CaMnRhP2 in I-4m2, no. 119 by HSE06 -> near-Fermi-level density of states (DOS, window half-width ≈ 0.4 eV) 0.292 states/eV per atom
Ga2Al6As5Sb3 in Cm, no. 8, As_i (q = 0), 48 atoms per supercell by GGA-PBEsol (remark: doubtful: it relaxed to a cell whose proportions differ from the given one's by over 8%) -> calculated energy gap between occupied and unoccupied states 0.000 eV
Ti2CoIn in C2/m, (100) surface, 18.5 Å film by GGA-PBEsol -> surface energy 1.82 J m⁻²
Sc7NiI12 in R-3, no. 148, V_Sc (q = 0) (10-fold site), 40-atom cell, chemical potentials of the pure elements by SevenNet-l3i5 (machine-learned potential) -> defect formation energy 1.53 eV
Pd5Sn2 in C2/c, no. 15 by HISS -> near-Fermi-level density of states (DOS, window half-width ≈ 0.4 eV) 0.255 states/eV per atom
gamma-WO3, Sc_W (site 1 of 2), 1/8 substitution by GGA-PBEsol -> substitution energy 3.43 eV
Ba4AsSe2 in Cmcm, no. 63, (010)-oriented surface, t_film = 15.1 Å by HSE12s (remark: doubtful: it includes the strain energy of another functional's geometry) -> surface energy 0.43 J m⁻²
Ti2SeS5 in Pm, no. 6 by rev-vdW-DF2 (remark: doubtful: the gap is so narrow that the bands may be inverted) -> conduction-band effective mass 0.77 m_e
Hg2Sb12Se7Te14 in P1, no. 1, dopants close together by mBEEF -> calculated widest band gap in the vicinity of the Fermi level 0.525 eV, calculated energy gap between occupied and unoccupied states 0.000 eV
Ti4NbCN4 in I4/mmm, no. 139, (110)-oriented surface, t_film = 8.5 Å by HSE06 -> near-Fermi-level density of states (DOS, window half-width ≈ 0.2 eV) 0.295 states/eV per atom
MgZrPd2 in P4/mmm, no. 123, (110)-oriented surface, t_film = 6.8 Å by r²SCAN -> mean nearest-neighbor separation 2.746 angstrom, film thickness t from the outermost nuclear positions 4.757 angstrom, shortest interatomic distance 2.675 angstrom
Y5Ru4Ga in P4/mmm, no. 123, V_Y (q = 0) (8-fold site), 40-atom cell, chemical potentials of the pure elements by MACE-MPA-0 (machine-learned potential) -> defect formation energy 4.80 eV
Hf2Pt3Se5Te5 in Cm, no. 8, Cl_Se (site 1 of 5), 1/10 substitution by rVV10 (remark: doubtful: it relaxed to a cell whose proportions differ from the given one's by over 8%) -> substitution energy -0.06 eV
NiAgCu2 in I4/mmm, no. 139, (100)-oriented surface, t_film = 5.6 Å by GGA-PBEsol -> surface energy 1.77 J m⁻²
CmO in Fm-3m, no. 225 by GGA-PBEsol (remark: not the ground state; doubtful) -> near-Fermi-level density of states (DOS, window half-width ≈ 0.4 eV) 0.543 states/eV per atom, spin polarisation near the Fermi level -53.96 %
Sc2Ni4GaGe3 in P-4m2, no. 115 by rev-vdW-DF2 -> near-Fermi-level density of states (DOS, window half-width ≈ 0.4 eV) 0.617 states/eV per atom